Calculations on FrIF6 in R-3 with r²SCAN shifted to the HSE06 gap yield an optical absorption edge at 1 μm⁻¹ (direct transitions only) of 5.28 eV, a calculated onset energy in excess of the band gap Eg of 0.00 eV, an optical absorption edge at 10 μm⁻¹ (direct transitions only) of 5.31 eV, a direct absorption coefficient at 589 nm of 0.00 per μm and a maximum theoretical PV efficiency for a 0.5-micrometer-thick absorber (direct absorption only) of 0.0 %. With r²SCAN+rVV10 shifted to the HSE06 gap, we obtain for C12H19BO3 in P-1 an optical absorption edge at 1 μm⁻¹ (direct transitions only) of 4.88 eV, a calculated onset energy in excess of the band gap Eg of 0.09 eV, an optical absorption edge at 10 μm⁻¹ (direct transitions only) of 4.92 eV, a direct absorption coefficient at 589 nm of 0.00 per μm and a maximum theoretical PV efficiency for a 0.5-micrometer-thick absorber (direct absorption only) of 0.0 %. With r²SCAN+rVV10 shifted to the HSE06 gap, we obtain for CuI in P3m1 an optical absorption edge at 1 μm⁻¹ (direct transitions only) of 3.05 eV, a calculated onset energy in excess of the band gap Eg of 0.10 eV, an optical absorption edge at 10 μm⁻¹ (direct transitions only) of 3.94 eV, a direct absorption coefficient at 589 nm of 0.00 per μm and a maximum theoretical PV efficiency for a 0.5-micrometer-thick absorber (direct absorption only) of 4.0 %. Calculations on C4H16N10O6Se in P-1 with r²SCAN+rVV10 shifted to the HSE06 gap yield an optical absorption edge at 1 μm⁻¹ (direct transitions only) of 5.35 eV, a calculated onset energy in excess of the band gap Eg of 0.94 eV, an optical absorption edge at 10 μm⁻¹ (direct transitions only) of 5.92 eV, a direct absorption coefficient at 589 nm of 0.00 per μm and a maximum theoretical PV efficiency for a 0.5-micrometer-thick absorber (direct absorption only) of 0.0 %. With r²SCAN shifted to the HSE06 gap, we obtain for CaNbF7 in P21/m an optical absorption edge at 1 μm⁻¹ (direct transitions only) of 6.88 eV, a calculated onset energy in excess of the band gap Eg of 0.12 eV, an optical absorption edge at 10 μm⁻¹ (direct transitions only) of 7.27 eV, a direct absorption coefficient at 589 nm of 0.00 per μm and a maximum theoretical PV efficiency for a 0.5-micrometer-thick absorber (direct absorption only) of 0.0 %. Calculations on C15H12Cl2O2 in P-1 with r²SCAN+rVV10 shifted to the HSE06 gap yield an optical absorption edge at 1 μm⁻¹ (direct transitions only) of 4.79 eV, a calculated onset energy in excess of the band gap Eg of 0.10 eV, an optical absorption edge at 10 μm⁻¹ (direct transitions only) of 4.95 eV, a direct absorption coefficient at 589 nm of 0.00 per μm and a maximum theoretical PV efficiency for a 0.5-micrometer-thick absorber (direct absorption only) of 0.0 %. With r²SCAN+U shifted to the HSE06 gap, we obtain for NiU3O10 in P-1 an optical absorption edge at 1 μm⁻¹ (direct transitions only) of 3.55 eV, a calculated onset energy in excess of the band gap Eg of 0.15 eV, an optical absorption edge at 10 μm⁻¹ (direct transitions only) of 3.86 eV, a direct absorption coefficient at 589 nm of 0.00 per μm and a maximum theoretical PV efficiency for a 0.5-micrometer-thick absorber (direct absorption only) of 1.1 %. With r²SCAN+rVV10 shifted to the HSE06 gap, we obtain for Rb2LiRhBr6 in P-3m1 an optical absorption edge at 1 μm⁻¹ (direct transitions only) of 3.07 eV, a calculated onset energy in excess of the band gap Eg of 0.24 eV, an optical absorption edge at 10 μm⁻¹ (direct transitions only) of 3.75 eV, a direct absorption coefficient at 589 nm of 0.00 per μm and a maximum theoretical PV efficiency for a 0.5-micrometer-thick absorber (direct absorption only) of 3.9 %. With r²SCAN+rVV10 shifted to the HSE06 gap, we obtain for Bi(HSeO3)(SeO3) in Cmc21 an optical absorption edge at 1 μm⁻¹ (direct transitions only) of 5.25 eV, a calculated onset energy in excess of the band gap Eg of 0.17 eV, an optical absorption edge at 10 μm⁻¹ (direct transitions only) of 5.52 eV, a direct absorption coefficient at 589 nm of 0.00 per μm and a maximum theoretical PV efficiency for a 0.5-micrometer-thick absorber (direct absorption only) of 0.0 %. Calculations on TlTm(SO4)2 in C2/m with r²SCAN shifted to the HSE06 gap (remark: 4f levels left out) yield an optical absorption edge at 1 μm⁻¹ (direct transitions only) of 7.00 eV, a calculated onset energy in excess of the band gap Eg of 0.20 eV, an optical absorption edge at 10 μm⁻¹ (direct transitions only) of 7.17 eV, a direct absorption coefficient at 589 nm of 0.00 per μm and a maximum theoretical PV efficiency for a 0.5-micrometer-thick absorber (direct absorption only) of 0.0 %. Calculations on Tl2HfBr6 in R-3 with r²SCAN+rVV10 shifted to the HSE06 gap yield an optical absorption edge at 1 μm⁻¹ (direct transitions only) of 4.13 eV, a calculated onset energy in excess of the band gap Eg of 0.07 eV, an optical absorption edge at 10 μm⁻¹ (direct transitions only) of 4.44 eV, a direct absorption coefficient at 589 nm of 0.00 per μm and a maximum theoretical PV efficiency for a 0.5-micrometer-thick absorber (direct absorption only) of 0.0 %. With r²SCAN+rVV10 shifted to the HSE06 gap, we obtain for C18H10Ca2CuO14 in P-1 an optical absorption edge at 1 μm⁻¹ (direct transitions only) of 4.19 eV, a calculated onset energy in excess of the band gap Eg of 0.61 eV, an optical absorption edge at 10 μm⁻¹ (direct transitions only) of 4.94 eV, a direct absorption coefficient at 589 nm of 0.00 per μm and a maximum theoretical PV efficiency for a 0.5-micrometer-thick absorber (direct absorption only) of 0.5 %. Calculations on PbSO3 in Pnma with r²SCAN shifted to the HSE06 gap yield an optical absorption edge at 1 μm⁻¹ (direct transitions only) of 4.97 eV, a calculated onset energy in excess of the band gap Eg of 0.00 eV, an optical absorption edge at 10 μm⁻¹ (direct transitions only) of 5.12 eV, a direct absorption coefficient at 589 nm of 0.00 per μm and a maximum theoretical PV efficiency for a 0.5-micrometer-thick absorber (direct absorption only) of 0.0 %. Calculations on C16H13NO5S2Se in P2_1 with r²SCAN+rVV10 shifted to the HSE06 gap yield an optical absorption edge at 1 μm⁻¹ (direct transitions only) of 3.80 eV, a calculated onset energy in excess of the band gap Eg of 0.08 eV, an optical absorption edge at 10 μm⁻¹ (direct transitions only) of 3.84 eV, a direct absorption coefficient at 589 nm of 0.00 per μm and a maximum theoretical PV efficiency for a 0.5-micrometer-thick absorber (direct absorption only) of 0.2 %. With r²SCAN shifted to the HSE06 gap, we obtain for CsEuCr2O8 in P-3m1 an optical absorption edge at 1 μm⁻¹ (direct transitions only) of 3.35 eV, a calculated onset energy in excess of the band gap Eg of 0.00 eV, an optical absorption edge at 10 μm⁻¹ (direct transitions only) of 3.51 eV, a direct absorption coefficient at 589 nm of 0.00 per μm and a maximum theoretical PV efficiency for a 0.5-micrometer-thick absorber (direct absorption only) of 1.9 %. With r²SCAN shifted to the HSE06 gap, we obtain for Cs2HfMo3O12 in C2/c an optical absorption edge at 1 μm⁻¹ (direct transitions only) of 5.37 eV, a calculated onset energy in excess of the band gap Eg of 0.09 eV, an optical absorption edge at 10 μm⁻¹ (direct transitions only) of 5.49 eV, a direct absorption coefficient at 589 nm of 0.00 per μm and a maximum theoretical PV efficiency for a 0.5-micrometer-thick absorber (direct absorption only) of 0.0 %.